Simulation summary

Calculations on the neutral La vacancy (9-fold site) in La$_8$SiSb$_5$ (No. 82) (28-atom supercell, elemental reference states) with r2SCAN+SOC (remark: doubtful: it includes the strain energy of another functional's geometry) yield a defect formation energy of 1.64 eV. With HSE03, we obtain for the neutral N vacancy in AgNO$_3$ (No. 167) (30-atom simulation cell) a calculated largest eigenvalue gap in the neighborhood of the Fermi level of 2.512 eV, a calculated highest occupied to lowest unoccupied eigenvalue gap of 2.512 eV, a total spin moment per cell of 1 Bohr magnetons and a maximum spin magnetic moment on a single atom of 0.323 Bohr magnetons. With LAK, we obtain for the (010) facet of ordered Si$_{0.5}$Ge$_{0.5}$ (No. 11) (slab thickness 5.9 Å, H-passivated) an E$_{vac}$ − E$_{CBM}$ of 2.86 eV. With HISS, we obtain for the (110) facet of MoCo$_2$Al (No. 123) (3.8 Å thick layer) an E$_{vac}$ − E$_F$ of 4.23 eV.